First-principles data

amorphous InGaZnO4, O atom (bonded to 2 In and 1 Zn; to 2 In, 1 Ga and 1 Zn without the defect; 1.92 Å from the defect) at interstitial H (charge +1; as a hydroxyl; nearest metals Ga at 2.3 Å, Zn at 2.4 Å, Zn at 2.6 Å, In at 2.8 Å and In at 2.8 Å) | r²SCAN (remark: not checked against measurements; a learned potential made the glass; includes a lasting rearrangement of the glass; without the cell's charged background, about 0.2 eV higher per unit of positive charge; with the core hole its sign may differ) | initial-state chemical shift of the O 1s binding energy from its mean in the defect-free film -0.39 eV | defect-induced initial-state shift in the O 1s binding energy of the same atom -1.08 eV